alpha-quartz-type carbon dioxide, at 5 gigapascals
functional: DFT-PBEsol
computed smallest direct gap: 6.391 eV